| Compound | Case | Theory | H–Si internuclear separation for the bond holding it to the surface before the recoil is applied [Å] | Bader charge on the kicked H atom before the kick [e] |
|---|---|---|---|---|
| modified H:Si(110), 1 ML H on top Si sites plus 1.6 H per nm² | recoil ejection of H from the surface, primary knock-on atom H in the topmost position, 1 H–Si bond to the slab, directed along the normal toward vacuum, 1.25 nm² cell, 0 K | r2SCAN | 1.49 | -0.62 |